Calculated properties

Cu2Au6Al [P42/mnm]; r2SCAN; reflectivity (450 nm): 51 %; reflectivity (550 nm): 63 %; reflectivity (633 nm): 81 %; reflectivity (650 nm): 83 %